1. Sr2Cu2SnGe3 (space group Amm2): PET-OMAD-S (machine-learned potential) E_form -0.4 eV atom⁻¹